At the TASK level, oxygen vacancy with incorporated nitrogen near the interface between amorphous Al$_2$O$_3$ and the amorphous InGaZnO$_4$ beneath it (d$_{int}$ = 0.4 Å (in a-Al$_2$O$_3$, from interface #2)) (remark: one site in one model; a metastable level in HSE06; includes a wider rearrangement of the stack; an unsure charge correction; the same calculation in HSE06 missed its lab check) shows a +4/+3 CTL referenced to the VBM of amorphous InGaZnO$_4$ of 0.73 eV.
At the HISS level, O vacancy with 2 added H atoms near the amorphous SiO$_2$/amorphous InGaZnO$_4$ interface (d$_{int}$ = 0.8 Å (in a-InGaZnO$_4$, from interface #1)) (remark: one site in one model; one charge is only metastable; the passivant doesn't stay bonded at the defect; includes a wider rearrangement of the stack; an unsure charge correction; its depth differs with its charge; the same calculation in HSE06 missed its lab check) shows a +4/+3 CTL referenced to the VBM of amorphous InGaZnO$_4$ of 5.37 eV.
According to HSE06 hybrid DFT, O vacancy near the amorphous HfO$_2$/amorphous InGaZnO$_4$ interface (d$_{int}$ = 6.3 Å (in a-InGaZnO$_4$, from interface #1)) (remark: one site in one model; a metastable level; includes a wider rearrangement of the stack; this method missed its lab check) has a +1/0 CTL referenced to the VBM of amorphous InGaZnO$_4$ of 1.60 eV.